{"compound": "centrosymmetric orthorhombic (Pbcn) Hf0.5Zr0.5O2 with Lu dopants on 6.25% and Ta dopants on 6.25% of the metal sites", "system": "stress-free, Hf14Zr14Lu2Ta2O64 SQS supercell, one configuration", "method": "r2SCAN+rVV10", "effective coordination number of Ta": 5.7, "mean bond length of Ta [Å]": 1.986, "effective coordination number of O": 2.9, "mean bond length of O [Å]": 2.083}
{"compound": "(101) face of alpha-cristobalite SiO2 carrying 4.9 hydroxyls per square nanometre as single silanols", "system": "surface O atom (bonded to H and Si, and to Hf of the adsorbate; level with the adsorbate-free surface's top heavy atom) beside the adsorbed product of the step O-H* + Hf(NEt2)4 → O-Hf(NEt2)3* + HNEt2, coverage 0.61 × 10¹⁴ cm⁻²", "method": "r2SCAN ΔSCF on r2SCAN+rVV10 geometries", "remark": "its lab check passed, but had no case like this; the product may have lower forms", "core-level O 1s binding energy (from the vacuum level of the adsorbate-free surface, calibrated to one measured line) [eV]": 538.74, "core-level O 1s binding-energy shift (relative to the substrate's own line) [eV]": 0.77, "initial-state part of the O 1s shift (relative to the substrate's own line) [eV]": 0.78, "final-state (screening) part of the O 1s shift (relative to the substrate's own line) [eV]": -0.01}
{"compound": "amorphous In-Ga-Zn oxide (In:Ga:Zn = 3:1:2)", "system": "O atom (bonded to 2 In and 1 Zn at 1.90 to 2.06 Å), defect-free, quenched sample 3", "method": "LAK on r2SCAN geometries", "remark": "such values missed their lab check; a learned potential made the glass", "quadrupole coupling C_Q of ¹⁷O [MHz]": 5.35}
{"compound": "WI adsorbed on Si-terminated tetragonal WSi2(112)", "method": "RPBE//rev-vdW-DF2", "remark": "the same calculation in rev-vdW-DF2 missed its lab check", "formation energy (against W(s), HI(g) and H2(g)) [eV]": -1.05}
{"compound": "vacant O site near the boundary between non-crystalline Al2O3 and non-crystalline InGaZnO4", "system": "0.6 Å into the amorphous Al2O3 from interface 1, total charge 0, reaction: the O vacancy + H2 → 2 H on its cations", "method": "HISS + transition-state theory with a kT/h prefactor", "remark": "one path at one site in one model; an end point may not be fully relaxed; may include a change elsewhere in the stack; its electrons have left the vacancy; not checked against measurements", "log10 of the zero-point-corrected reverse rate per second (at 125 °C)": 2.7, "log10 of the zero-point-corrected reverse rate per second (at 400 °C)": 7.1}
{"compound": "gas-phase reaction Ti(OMe)3(OiPr) → Ti(OH)(OMe)3 + propene", "method": "PBE0-D3(BJ)", "magnitude of the transition state's imaginary frequency [cm-1]": 1406, "C-H distance in the transition state (breaking bond) [Å]": 1.248, "O-C distance in the transition state (breaking bond) [Å]": 2.182, "O-H distance in the transition state (forming bond) [Å]": 1.461}
{"compound": "aqueous conversion of [Zn(NH2OH)(OH)(H2O)4]⁺ (octahedral, singlet, ligand bound by 1 amine N, protonated at O on N) to [Zn(NH2OH)(OH)(H2O)2]⁺ (tetrahedral, singlet, ligand bound by 1 amine N, protonated at O on N)", "system": "balanced by liquid water; ligand, in any protonation state: hydroxylamine", "method": "PBE0-D3(BJ)/SMD//B3LYP-D4 with no outer waters", "remark": "not checked against measurements", "standard Gibbs energy change at 25 °C [kJ/mol]": 1.2}
{"compound": "orthorhombic NbRh intermetallic", "space_group": "Pmma, #51", "system": "single-crystalline, (101) top surface, in-plane current with I ⟂ [010], specularity parameter p = 0 at all surfaces", "method": "PBEsol + a Boltzmann size-effect model", "remark": "not checked against measurements; its bulk resistivity comes from a calculation that missed its lab check; the lattice has imaginary phonons at 295 K in one or more functionals", "square-wire resistivity at 295 K (5 nm wide) [μΩ cm]": 68.5, "square-wire resistivity at 295 K (10 nm wide) [μΩ cm]": 57.1, "square-wire resistivity at 295 K (20 nm wide) [μΩ cm]": 51.6}
{"compound": "asymmetric (-1 -1 0)/(-1 0 1) interface between FeB-type TiSi grains misoriented by 95°", "method": "DFT-r2SCAN", "remark": "not checked against measurements; may depend on the cell's size", "grain boundary energy [J/m²]": 1.62}
{"compound": "diamond cubic Si", "space_group": "Fd-3m", "system": "Al on Si's site next to B on Si's site, charge -1, spin 1/2, about C3v symmetry, nucleus: Si with 1 B at 2.04 Å and 3 Si at 2.39 to 2.40 Å, 2.04 Å from the atom with the most spin, mean of 3 alike", "method": "DFT-HSE06", "remark": "probably depends on the cell's size; rough, as it's sensitive to the k-mesh; the isotropic part lacks core polarization", "principal ²⁹Si hyperfine value (smallest in size) [MHz]": 8.76, "principal ²⁹Si hyperfine value (middle in size) [MHz]": 13.3, "principal ²⁹Si hyperfine value (largest in size) [MHz]": 14.3}
{"compound": "a-InGaZnO4 (cooling rate 3 K/ps)", "system": "O atom (bonded to 2 In and 1 Ga; 3.04 Å from the defect) at an O vacancy (charge 0; the missing O was bonded to 3 In and 1 Zn; nearest metals Zn at 1.7 Å, In at 1.8 Å, In at 2.6 Å, In at 3.1 Å and In at 3.3 Å)", "method": "DFT-r2SCAN", "remark": "such values missed their lab check; a learned potential made the glass", "quadrupole coupling C_Q of ¹⁷O [MHz]": 5.85, "field-gradient asymmetry η": 0.29}
{"compound": "non-defect Zn-O bond near the interface of a-InGaZnO4 covered by a-HfO2", "system": "0.4 Å into the amorphous HfO2 from interface 1, total charge 0, reaction: Zn-O + H2 → Zn-H + H-O", "method": "HISS", "remark": "one path at one site in one model; the reactants have a lower arrangement; the products have a lower arrangement; not checked against measurements", "reaction energy (final less initial state) [eV]": 0.42}
{"compound": "gas-phase diatomic MoH dissociating to Mo + H", "method": "CCSD(T)//ωB97X-D3(BJ)", "remark": "not checked against measurements", "bond dissociation energy at 0 K [eV]": 2.32}
{"compound": "wurtzite ZnO", "space_group": "P63mc", "system": "Pt on Zn's site, charge +2, spin 1, about C3v symmetry, nucleus: O with 1 Pt at 2.01 Å and 3 Zn at 2.02 to 2.07 Å, 2.01 Å from the atom with the most spin, mean of 3 alike", "method": "DD-PBE0 on HSE06 geometries", "remark": "the ground state is unsure", "isotropic ¹⁷O hyperfine coupling a [MHz]": -27.2, "axial ¹⁷O hyperfine coupling b (A∥ = a + 2b) [MHz]": 11.7, "quadrupole coupling eQVzz/h of ¹⁷O [MHz]": -5.77, "net spin on the atom (in its Voronoi cell) [electrons]": 0.277}
{"compound": "interstitial O at the coincidence interface of tetragonal MoSi2(110) with Ti(0001)", "system": "Γ = 1/0.71 atoms/nm², 4:9 interface supercell, twisted by 0.1°, Ti lattice strained 2.8% and 2.5%", "method": "DFT-r2SCAN", "remark": "this method missed its lab check; an idealized interface, with no sites tried inside the Ti; the conductor would break within itself first", "Rice-Wang change in the work of separation per solute atom (negative if embrittling) (solute on the MoSi2 fracture surface) [eV]": 1.23, "change in the work of separation per area (solute on the MoSi2 fracture surface) [J/m²]": 0.28}
{"compound": "Al impurity in a Σ7 [-111](321) symmetric tilt boundary of FCC Rh", "system": "1.23 solutes per nm² of boundary", "method": "DFT-PBEsol", "remark": "the same calculation in r2SCAN missed its lab check", "segregation energy from its most stable site in bulk Rh (negative if bound) (most stable site) [eV]": -0.19}
{"compound": "intermediate in the aqueous cleavage of the Ga-As bond of Ga(OH)2(H2O)-AsH2 (a cluster model of GaAs) by acid hydrolysis with H3O⁺", "system": "1 further explicit water, etchant at 1 mol/L, hydrolysis; at this point: with the bond whole and no new group other than water on the metal", "method": "ωB97M-V/SMD//B3LYP-D4", "Ga-As Wiberg bond order (bond to the leaving group)": 0.71, "intrinsic atomic orbital charge on the central Ga [e]": 1.24, "intrinsic atomic orbital charge on the leaving As [e]": 0.41}
{"compound": "hexagonal molybdenum phosphide (MoP)", "space_group": "P-6m2, #187", "system": "freestanding 3.02 nm thick membrane with (0001) surface orientation, made, 19-layer slab, P-terminated on both sides", "method": "RPBE on rescaled r2SCAN geometries", "density of states at the Fermi level [states/(eV atom)]": 0.492}
{"compound": "m-ZrO2(-111), initially bare, θ(HCl) = 3.0 nm⁻²", "system": "1.33 nm² supercell", "method": "rev-vdW-DF2//r2SCAN+rVV10", "shift of the vacuum level from the unmodified surface (against the potential deep in the slab) [eV]": 0.48}
{"compound": "dissociation of Ti(cyclo[CCHCHCHCH])Cl3* into TiCl3* and cyclo[CCHCHCHCH]* on the Al-terminated Al3Ti(110) surface", "method": "harmonic transition-state theory on r2SCAN+rVV10//rev-vdW-DF2", "remark": "the same calculation in rev-vdW-DF2 missed its lab check on barriers", "log10 of the forward rate constant in s⁻¹ (200 °C)": 5.9, "log10 of the forward rate constant in s⁻¹ (300 °C)": 7.2, "log10 of the forward rate constant in s⁻¹ (400 °C)": 8.1}
{"compound": "gaseous WMe3", "system": "name: trimethyltungsten", "method": "binary-encounter-Bethe (BEB) theory on Hartree-Fock orbitals with an ωB97M-V threshold", "remark": "not checked against measurements; Hartree-Fock's electronic state may differ from DFT's", "total electron-impact ionization cross section at 8 eV [Å²]": 0.119, "total electron-impact ionization cross section at 10 eV [Å²]": 0.498, "total electron-impact ionization cross section at 12 eV [Å²]": 1.22, "total electron-impact ionization cross section at 15 eV [Å²]": 2.87, "total electron-impact ionization cross section at 20 eV [Å²]": 6.54, "total electron-impact ionization cross section at 30 eV [Å²]": 11.2}
{"compound": "isomerization of the cyclic adsorbate cyclo[C(CH2CH3)(O)CHCCHCH]* to ring-opened CH3CH2C(O)CHCCHCH* on Ir(211)", "method": "rev-vdW-DF2", "remark": "this method missed its lab check", "activation barrier from the adsorbed reactant [eV]": 0.83}
{"compound": "amorphous In-Ga-Zn-O (In:Ga:Zn = 2:2:1)", "system": "O atom (bonded to 3 In and 1 Ga at 1.93 to 2.53 Å), quenched sample no. 6, free of defects", "method": "r2SCAN with semicore states", "remark": "such values missed their lab check; a learned potential made the glass", "quadrupole coupling C_Q of ¹⁷O [MHz]": 3.47}
{"compound": "perovskite modification of SrTiO3", "system": "(111) epitaxial film at a biaxial misfit strain of -3%, C2/m phase", "method": "DD-PBE0 on r2SCAN+rVV10 geometries", "remark": "not checked against measurements", "calculated band gap [eV]": 3.38}